h-BN, N-O pair (N_{B}–O_{N}), experimental lattice constants, q = +1
functional: r²SCAN
Bader partial charge q on one nitrogen atom lying 1.1 Å from the defect center: 0.05 e
mean Bader charge on 2 B atoms at 1.9 Å from the defect centre: 2.27 e
mean Bader charge on 2 N atoms at 2.0 Å from the defect centre: -1.22 e
mean Bader charge on 2 N atoms at 2.5 Å from the defect centre: -2.20 e
Bader partial charge q on one boron atom lying 2.5 Å from the defect center: 2.21 e
Bader partial charge q on one boron atom lying 2.6 Å from the defect center: 2.21 e

hydroxylated m-ZrO2(-111) slab with 4.5 bridge-bonded OH per nm² of surface, N atom (bonded to 2 C and Si, and to Zr of the surface) of intact adsorbed SiH2(NEt2)2, surface coverage 0.75 nm⁻²
functional: r²SCAN on r²SCAN+rVV10 geometries
remark: a bond of the surface opens
Q_Bader of N (ground state): -1.51 e
final-state partial charge on N from Bader analysis, including the charge of the core hole: -1.31 e
increase in the adsorbate's Bader electron population with the core hole (an overestimate of the charge transfer): 0.20

aminated m-HfO2(001) with 3.8 bridging NH2/nm² and 3.8 bridging OH/nm², surface N atom (bonded to 2 H and Hf, and to O of the adsorbate; 0.6 Å above the adsorbate-free surface's top heavy atom) beside adsorbed atomic O, surface coverage 0.95 nm⁻²
functional: r²SCAN on r²SCAN+rVV10 geometries
remark: the surface is metastable, as it has a lower form; at best metastable, as a reacted form is lower; a bond of the surface opens
Q_Bader of N (ground state): -0.76 e
final-state partial charge on N from Bader analysis, including the charge of the core hole: -0.85 e

AlN, Zr-vacancy pair (Zr_{Al}–V_{Al}), charge state -2
functional: r²SCAN
Bader partial charge q on one nitrogen atom lying 3.5 Å from the defect center: -2.29 e
mean Bader charge on 2 Al atoms at 4.0 Å from the defect centre: 2.40 e
Bader partial charge q on one nitrogen atom lying 4.1 Å from the defect center: -2.40 e
Bader partial charge q on one aluminum atom lying 4.1 Å from the defect center: 2.39 e
Bader partial charge q on one aluminum atom lying 4.2 Å from the defect center: 2.39 e

GaN, Cd-H pair (Cd_{Ga}–H_{i}), charge state 0
functional: r²SCAN
Bader partial charge q on one nitrogen atom lying 0.7 Å from the defect center: -1.55 e
mean Bader charge on 3 Ga atoms at 2.2 Å from the defect centre: 1.61 e
mean Bader charge on 4 N atoms at 3.1 Å from the defect centre: -1.59 e
mean Bader charge on 4 N atoms at 3.4 Å from the defect centre: -1.62 e
mean Bader charge on 3 Ga atoms at 4.0 Å from the defect centre: 1.61 e

bare NiSi(010), in the setting Pnma, whose b is the shortest axis, N atom (bonded to 2 C and Sn; one of 2 alike) of intact adsorbed Sn(NMe2)4, coverage 0.44 per nm²
functional: r²SCAN on r²SCAN+rVV10 geometries
remark: the thin slab distorts; the surface is metastable, as it has a lower form; at best metastable, as a reacted form is lower
Q_Bader of N (ground state): -1.28 e
final-state partial charge on N from Bader analysis, including the charge of the core hole: -1.19 e
increase in the adsorbate's Bader electron population with the core hole (an overestimate of the charge transfer): 0.60
CLS_max − CLS_min for N 1s over like atoms (initial state): 0.11 eV

clean (110)-oriented InAs surface, N atom (in C2H6N; bonded to 2 C, and to In of the surface) of the adsorbed product of the step SiMe3(NMe2) → SiMe3* + NMe2*, surface coverage 0.64 nm⁻²
functional: r²SCAN on r²SCAN+rVV10 geometries
remark: the product may have lower forms
Q_Bader of N (ground state): -1.25 e
final-state partial charge on N from Bader analysis, including the charge of the core hole: -1.19 e
increase in the adsorbate's Bader electron population with the core hole (an overestimate of the charge transfer): 0.35

bare W(110), N atom (bonded to H and 2 C, and to W of the surface) of intact adsorbed HNMe2, coverage 0.88 per nm²
functional: r²SCAN on r²SCAN+rVV10 geometries
Q_Bader of N (ground state): -1.21 e
final-state partial charge on N from Bader analysis, including the charge of the core hole: -1.24 e
increase in the adsorbate's Bader electron population with the core hole (an overestimate of the charge transfer): 0.41

hydroxylated hexagonal La2O3(0001) surface at a coverage of 10.0 OH nm⁻², N atom (in C7H12HfNO; bonded to 2 C and Hf, and to La of the surface) of the adsorbed product of the step O-Hf(C5H5)(NMe2)2* + H2O → O-Hf(C5H5)(NMe2)(OH)* + HNMe2 (earlier: HfCp(NMe2)3 binds at O-H and loses NMe2 as HNMe2), surface coverage 0.83 nm⁻²
functional: r²SCAN on r²SCAN+rVV10 geometries
remark: one of several forms of this termination; the surface is metastable, as it has a lower form; the product may have lower forms; a little less sure, as it converged slowly
final-state partial charge on N from Bader analysis, including the charge of the core hole: -1.20 e
increase in the adsorbate's Bader electron population with the core hole (an overestimate of the charge transfer): 0.19